Simulation summary

CsF₆GeLi (#149), +3% biaxial strain parallel to (0001) | HISS (remark: without LO-TO splitting) | highest optical phonon frequency at Γ: 633 cm^-1
Br₆CaLi₂Pb (#146) | DFT-HSE06 | formation energy per atom: -1.67 eV/atom
BGa₃P₄ (#115) | TM | formation energy per atom: -0.21 eV/atom
ordered Ti₀.₅Zr₀.₅Zn (#225) | SOGGA (remark: without LO-TO splitting) | highest optical phonon frequency at Γ: 236 cm^-1
Ba₃HfO₉Sn₂ (#164) | DFT-r2SCAN | electron effective mass m*: 0.31 m_e
Ga₂InN₃Zr₆ (#12) | MACE-MPA-0 (machine-learned potential) | formation energy per atom: -1.11 eV/atom
Au₂S₃Si (#9) | DFT-HSE06 | formation energy per atom: -0.31 eV/atom
Li2ZnGeTe4 (I-4) | DFT-PBEsol | directionally averaged hole effective mass (harmonic mean): 0.307 m_e | modulus of rigidity (Hill average): 11.49 GPa | aggregate Young's modulus Y (VRH): 30.47 GPa | elastic stiffness c11: 39.43 GPa | elastic stiffness c12: 20.85 GPa